Computed values

Calculations on In$_2$O$_3$-HfO$_2$ glass (molar ratio 85.2:14.8) with r²SCAN+rVV10 (remark: a learned potential made the glass) yield a dens. of 7.16 g cm⁻³.
Calculations on Ta$_2$O$_5$-Bi$_2$O$_3$-ZnO-TiO$_2$ glass (molar ratio 49.6:21.4:15.4:13.7) with r²SCAN+rVV10 (remark: a learned potential made the glass) yield a c$_v$ (harmonic, 100 K) of 0.136 J/(g K), a c$_v$ (harmonic, 150 K) of 0.192 J/(g K), a c$_v$ (harmonic, 200 K) of 0.235 J/(g K), a c$_v$ (harmonic, 250 K) of 0.268 J/(g K), a c$_v$ (harmonic, 300 K) of 0.292 J/(g K) and a c$_v$ (harmonic, 400 K) of 0.323 J/(g K).
With r²SCAN+rVV10, we obtain for SiO$_2$-CaO-TiO$_2$-B$_2$O$_3$ glass (molar ratio 61.4:16.9:15.9:5.8) (remark: a learned potential made the glass; the cells have voids) a dens. of 2.51 g cm⁻³.
With r²SCAN+rVV10, we obtain for amorphous Ga30Ge10Te44Se16 (remark: a learned potential made the glass) an ε$_∞$ of 10.3 and a static permittivity ε$_s$ of 16.8.
With r²SCAN+rVV10, we obtain for In$_{0.8}$Ga$_{0.2}$O$_{1.5}$ glass (remark: a learned potential made the glass) an ε$_∞$ of 4.36 and a static permittivity ε$_s$ of 18.7.
Calculations on amorphous Ge21As20S59 with r²SCAN with HSE06's shift (remark: a learned potential made the glass) yield an optical constant n at 1550 nm of 2.312.
Calculations on Te$_{55}$Sb$_{32}$Ge$_{13}$ glass with r²SCAN+rVV10 (remark: a learned potential made the glass) yield a c$_v$ (harmonic, 500 K) of 0.209 J/(g K) and a c$_v$ (harmonic, 600 K) of 0.209 J/(g K).
With r²SCAN+rVV10, we obtain for ZrO$_2$-SiO$_2$-SrO glass (molar ratio 76:15:9) (remark: a learned potential made the glass) an ε$_∞$ of 4.23 and a static permittivity ε$_s$ of 19.2.